DFT results

CaPtPb$_{2}$O$_{6}$ (calcium platinum lead oxide) [Cmmm], P = 7.5 GPa
functional: optB88-vdW
density of electronic states g(E) within roughly 0.2 eV on either side of the Fermi level: 0.273 states/eV per atom

Hf$_{2}$CSn MAX phase, shear strain of +6.75% between the [1$\bar{1}$00] and [0001] directions
functional: HSE12s
density of electronic states g(E) within roughly 0.2 eV on either side of the Fermi level: 0.306 states/eV per atom
energy difference ΔE with respect to the unstrained lattice: 25.95 meV per atom
stress in shear: 6.889 GPa

ZrTiMoLi intermetallic [F$\bar{4}$3m]
functional: r2SCAN
density of electronic states g(E) within roughly 0.2 eV on either side of the Fermi level: 0.683 states/eV per atom
average band velocity magnitude at E$_{F}$: 3.912 10⁵ m/s
ħω_p (directional average): 4.118 eV
direction-averaged ρλ: 11.85 10⁻¹⁶ Ω m²

SrLaO4 [Cm], +0.75% biaxial strain in the (100) plane
functional: TPSS
remark: doubtful: the average over energy may be far from the value at the Fermi level itself, and can even change the other way
density of electronic states g(E) within roughly 0.2 eV on either side of the Fermi level: 1.164 states/eV per atom

Ti2VSi2 [P4/mbm], -0.5% uniaxial strain along [110]
functional: HSE06
density of electronic states g(E) within roughly 0.2 eV on either side of the Fermi level: 0.344 states/eV per atom
energy difference ΔE with respect to the unstrained lattice: 0.326 meV per atom
uniaxial normal stress (compression negative): -1.474 GPa

Ta$_{4}$MoC$_{4}$ (tantalum molybdenum carbide) [I4/m]
functional: PBEsol
density of electronic states g(E) within roughly 0.2 eV on either side of the Fermi level: 0.240 states/eV per atom
shear modulus (VRH average): 201.4 GPa
Young's modulus E in the Hill approximation: 493.6 GPa
C$_{11}$: 602.5 GPa
C$_{12}$: 171.9 GPa
C$_{13}$: 105.9 GPa

NbRuSi [P-6m2], +1% biaxial strain in the (10-10) plane
functional: r2SCAN+rVV10
density of electronic states g(E) within roughly 0.2 eV on either side of the Fermi level: 0.502 states/eV per atom
average band velocity magnitude at E$_{F}$: 5.548 10⁵ m/s
energy difference ΔE with respect to the unstrained lattice: 3.550 meV per atom
avg. in-plane stress (+ = tension): 3.736 GPa

TaNi$_{5}$ intermetallic [P$\bar{6}$2m]
functional: r2SCAN
density of electronic states g(E) within roughly 0.2 eV on either side of the Fermi level: 0.756 states/eV per atom

NbNi$_{2}$ intermetallic [Cmcm], -0.8% (001) biaxial strain
functional: rMGGAC
remark: doubtful: the run may have ended in a false, metastable or unconverged electronic or spin state
density of electronic states g(E) within roughly 0.2 eV on either side of the Fermi level: 0.571 states/eV per atom

CaMgZn$_{2}$Al intermetallic [I$\bar{4}$m2]
functional: r2SCAN
density of electronic states g(E) within roughly 0.2 eV on either side of the Fermi level: 0.461 states/eV per atom
ħω_p (directional average): 6.237 eV
ħω_p,ab: 6.044 eV
unscreened plasma frequency along c: 6.605 eV
direction-averaged ρλ: 10.93 10⁻¹⁶ Ω m²
bulk resistivity × MFP, basal plane: 10.95 10⁻¹⁶ Ω m²

Ga2Al2AsSb3 [P3m1], -2% biaxial strain in the (11-20) plane
functional: LDA
density of electronic states g(E) within roughly 0.2 eV on either side of the Fermi level: 0.030 states/eV per atom
energy difference ΔE with respect to the unstrained lattice: 8.238 meV per atom
avg. in-plane stress (+ = tension): -2.513 GPa

Rh$_{2}$PtInB (rhodium platinum indium boride) [P4/mmm]
functional: HSE06
remark: doubtful: the average over energy may be far from the value at the Fermi level itself, and can even change the other way
density of electronic states g(E) within roughly 0.2 eV on either side of the Fermi level: 0.096 states/eV per atom